First-principles data

- V2CrB6 [P6/mmm]: PBEsol energy of formation -0.66 eV/atom